| crystal | case | theory | remark | result |
|---|---|---|---|---|
| Ti at the Σ9 (221)[11̄0] symmetric tilt grain boundary in fcc Ir | Ir-site substitution, solute areal density 1.13 nm⁻² | r2SCAN + Landauer transport | this method missed its lab check on pure metals' clean boundaries; may not be converged | solute contribution to the specific grain boundary resistance 0.070 fΩ m²; RA 0.704 fΩ m²; mean electron reflectance 58.0 %; conductance per area from the Landauer formula 0.8229 ×10¹⁵ S/m² |
| baddeleyite-type HfO₂ | Pd atom occupying a Hf lattice site, charge -1, spin 1/2, about C1 symmetry, nucleus: O with 3 Hf at 2.07 to 2.18 Å and 1 Pd at 2.24 Å, 2.24 Å from the atom with the most spin | HSE | - | a_iso(¹⁷O) -72.5 MHz; A_dip(¹⁷O) (A∥ = A_iso + 2A_dip) -16.3 MHz; ¹⁷O quadrupole coupling constant -2.02 MHz; η_EFG 0.14; spin-up minus spin-down electron count in the atom's Voronoi cell 0.102 electrons; site-projected net spin of s character (PAW sphere) 0.009 electrons |